| Crystal | Space group | Case | Method | Formation enthalpy [eV per atom] |
|---|---|---|---|---|
| Cu$_2$Pa$_4$O$_{11}$ | C2/c, monoclinic | - | r²SCAN | -3.2 |
| NbV3O10 | P21 | - | r²SCAN | -2.6 |
| tantalum oxytriiodide | P6$_3$/mcm, hexagonal | - | r2SCAN+rVV10 | -1.2 |
| Li$_5$Ni$_2$Co$_3$O$_{10}$ | P$\bar{1}$, triclinic | - | r²SCAN | -1.7 |
| Mg$_5$Ag$_9$ | Cm, monoclinic | non-spin-polarized | r²SCAN | -0.1 |
| Ge2P2Se6 | R-3 | - | r2SCAN+rVV10 | -0.1 |
| Ti$_2$Sn$_2$WMoO$_{14}$ | P$\bar{1}$, triclinic | - | r2SCAN+rVV10 | -2.4 |
| BaPtGe | P$\bar{6}$m2, hexagonal | - | r²SCAN | -0.9 |
| PbCu$_{16}$Be$_7$SnSi$_7$Te$_{32}$ | P$\bar{4}$2m, tetragonal | - | HSEsol | -0.2 |
| InGa$_3$(BO$_3$)$_4$ | C2/c, monoclinic | - | r2SCAN+rVV10 | -2.4 |
| ZnVOF5 | I4mm | - | r2SCAN+rVV10 | -2.8 |
| Ni$_{18}$Ge$_7$Si$_2$ | P$\bar{6}$m2, hexagonal | - | r²SCAN | -0.3 |